First-principles data

r²SCAN+rVV10, for the best-conducting or the mean polarisation run on CsTlPo4 (space group P4/mmm) finished: energy of the first plasmon for the polarisation of highest conductivity or averaged over polarisations = 5.22 eV
r²SCAN, for the best-conducting or the mean polarisation run on cubic PdY (space group Pm-3m) (remark: above a zero of ε1 at 2.78 eV that is too damped to count) finished: energy of the first plasmon for the polarisation of highest conductivity or averaged over polarisations = 11.13 eV
r²SCAN, for the best-conducting or the mean polarisation run on Chevrel-phase HgMo6S8 (remark: above a zero of ε1 at 0.70 eV that is too damped to count) finished: energy of the first plasmon for the polarisation of highest conductivity or averaged over polarisations = 22.09 eV
r²SCAN, for the best-conducting or the mean polarisation run on orthorhombic BaMg4P (space group Cmcm) finished: energy of the first plasmon for the polarisation of highest conductivity or averaged over polarisations = 11.43 eV
r²SCAN+rVV10, for the best-conducting or the mean polarisation run on hexagonal ordered Ta0.5Nb0.5S2 (space group P-6m2) finished: energy of the first plasmon for the polarisation of highest conductivity or averaged over polarisations = 0.68 eV
r²SCAN, for the best-conducting or the mean polarisation run on tetragonal Al4PdPt (space group P4/mmm) finished: energy of the first plasmon for the polarisation of highest conductivity or averaged over polarisations = 3.01 eV
r²SCAN, for the best-conducting or the mean polarisation run on Zr2Cu (space group I4/mmm) (remark: above a zero of ε1 at 0.90 eV that is too damped to count) finished: energy of the first plasmon for the polarisation of highest conductivity or averaged over polarisations = 15.70 eV
r²SCAN, for the best-conducting or the mean polarisation run on rhombohedral Sb3Sn2Te2 (space group R-3m) finished: energy of the first plasmon for the polarisation of highest conductivity or averaged over polarisations = 15.71 eV
r²SCAN+rVV10, for the best-conducting or the mean polarisation run on SrInN (space group P4/nmm) (remark: above a zero of ε1 at 2.21 eV that is too damped to count) finished: energy of the first plasmon for the polarisation of highest conductivity or averaged over polarisations = 10.77 eV
r²SCAN+rVV10, for the best-conducting or the mean polarisation run on orthorhombic C2Si2Y3 (space group Cmmm) finished: energy of the first plasmon for the polarisation of highest conductivity or averaged over polarisations = 14.16 eV
r²SCAN+rVV10, for the best-conducting or the mean polarisation run on tetragonal Bi2Mg2Rb (space group I4/mmm) finished: energy of the first plasmon for the polarisation of highest conductivity or averaged over polarisations = 3.80 eV
PBEsol, for the best-conducting or the mean polarisation run on tetragonal KNb2O5 (space group I-4m2), wavelength: 633, thickness: 10 finished: energy of the first plasmon for the polarisation of highest conductivity or averaged over polarisations = 1.61 eV
PBEsol, for the best-conducting or the mean polarisation run on Th2SiP (space group R-3m), wavelength: 633, thickness: 10 (remark: above a zero of ε1 at 0.87 eV that is too damped to count) finished: energy of the first plasmon for the polarisation of highest conductivity or averaged over polarisations = 14.96 eV
PBE, for the best-conducting or the mean polarisation run on Hf4N5 (space group I4/m), wavelength: 633, thickness: 10 finished: energy of the first plasmon for the polarisation of highest conductivity or averaged over polarisations = 1.44 eV
PBEsol, for the best-conducting or the mean polarisation run on CaHf2S4 (space group P2/m), wavelength: 633, thickness: 10 finished: energy of the first plasmon for the polarisation of highest conductivity or averaged over polarisations = 1.81 eV
r²SCAN, for the best-conducting or the mean polarisation run on orthorhombic NbNiTe2 (space group Pmna) (remark: above a zero of ε1 at 0.75 eV that is too damped to count) finished: energy of the first plasmon for the polarisation of highest conductivity or averaged over polarisations = 19.34 eV
r²SCAN, for the best-conducting or the mean polarisation run on monoclinic Ni2ScSi2Ti (space group P21/m) finished: energy of the first plasmon for the polarisation of highest conductivity or averaged over polarisations = 18.07 eV
r²SCAN, for the best-conducting or the mean polarisation run on hexagonal RuSiZr (space group P-62m) (remark: above a zero of ε1 at 1.47 eV that is too damped to count) finished: energy of the first plasmon for the polarisation of highest conductivity or averaged over polarisations = 20.11 eV
r²SCAN, for the best-conducting or the mean polarisation run on TiTa2S6 (space group P-31m) finished: energy of the first plasmon for the polarisation of highest conductivity or averaged over polarisations = 21.28 eV
PBEsol, for the best-conducting or the mean polarisation run on trigonal CCl2Nb2Sn (space group P-3m1), wavelength: 633, thickness: 10 finished: energy of the first plasmon for the polarisation of highest conductivity or averaged over polarisations = 9.86 eV
r²SCAN, for the best-conducting or the mean polarisation run on tetragonal Mo11Nb4 (space group I4/m) (remark: above a zero of ε1 at 2.07 eV that is too damped to count) finished: energy of the first plasmon for the polarisation of highest conductivity or averaged over polarisations = 11.14 eV
r²SCAN, for the best-conducting or the mean polarisation run on hexagonal P2VW (space group P63/mmc) finished: energy of the first plasmon for the polarisation of highest conductivity or averaged over polarisations = 22.66 eV
PBEsol, for the best-conducting or the mean polarisation run on cubic Sb3Sr (space group Pm-3m), wavelength: 532, thickness: 10 finished: energy of the first plasmon for the polarisation of highest conductivity or averaged over polarisations = 13.98 eV
r²SCAN, for the best-conducting or the mean polarisation run on cubic perovskite BaMoO3 (space group Pm-3m) finished: energy of the first plasmon for the polarisation of highest conductivity or averaged over polarisations = 2.36 eV
r²SCAN, for the best-conducting or the mean polarisation run on tetragonal AsBaCdSn (space group P4/nmm), wavelength: 1550, thickness: 10 (remark: above a zero of ε1 at 1.86 eV that is too damped to count) finished: energy of the first plasmon for the polarisation of highest conductivity or averaged over polarisations = 10.59 eV
r²SCAN, for the best-conducting or the mean polarisation run on SrPtAs (space group I41md) finished: energy of the first plasmon for the polarisation of highest conductivity or averaged over polarisations = 13.87 eV
r²SCAN, for the best-conducting or the mean polarisation run on NaW3O9 (space group P-3m1), wavelength: 633, thickness: 10 finished: energy of the first plasmon for the polarisation of highest conductivity or averaged over polarisations = 1.74 eV
r²SCAN+rVV10, for the best-conducting or the mean polarisation run on monoclinic Bi4KLi2Na2 (space group Cm) finished: energy of the first plasmon for the polarisation of highest conductivity or averaged over polarisations = 12.30 eV
r²SCAN, for the best-conducting or the mean polarisation run on tetragonal BaGa2In2 (space group I4/mmm) finished: energy of the first plasmon for the polarisation of highest conductivity or averaged over polarisations = 11.37 eV
PBEsol, for the best-conducting or the mean polarisation run on tetragonal CuGeMg (space group P4/nmm), wavelength: 300, thickness: 10 finished: energy of the first plasmon for the polarisation of highest conductivity or averaged over polarisations = 2.00 eV
r²SCAN, for the best-conducting or the mean polarisation run on orthorhombic PtScZn (space group Pnma) finished: energy of the first plasmon for the polarisation of highest conductivity or averaged over polarisations = 12.63 eV
r²SCAN+rVV10, for the best-conducting or the mean polarisation run on tetragonal Li4Sb3Sn (space group P4/mmm) finished: energy of the first plasmon for the polarisation of highest conductivity or averaged over polarisations = 14.33 eV